{"formula": "TaRu3C", "sg": "Pm-3m", "case": "interstitial H", "xc": "r2SCAN", "binding energy of one added H atom [eV]": -0.40, "volume that one added H atom takes up [Å³]": 6.2, "change of the cell's net moment with one H atom added [μB]": 0.00}
{"formula": "BIr6Zr2", "sg": "Fm-3m, cubic", "xc": "r2SCAN", "volume [Å³/atom]": 15}
{"formula": "Ir3O14Pb4Ti(10-11) surface", "sg": "R-3m, rhombohedral", "xc": "r2SCAN", "surface energy [J/m2]": 1.0}
{"formula": "CaGaPd2(1 1 0) surface", "sg": "Fm-3m, cubic", "xc": "r2SCAN", "surface energy [J/m2]": 0.6}
{"formula": "CrF6Na", "sg": "P4_2/mcm, tetragonal", "xc": "r2SCAN+U+rVV10", "shear modulus [GPa]": 6, "Young's modulus [GPa]": 16}
{"formula": "Ba5Sb4Te3", "sg": "C2/m, monoclinic", "xc": "r2SCAN+rVV10", "formation energy [eV/atom]": -1.4}
{"formula": "Cu3In", "sg": "P6_3/mmc, hexagonal", "xc": "r2SCAN", "bulk modulus [GPa]": 124}
{"formula": "Cs3F16K3Mg5", "sg": "I4mm, tetragonal", "xc": "HSE06", "calculated band gap [eV]": 8.6}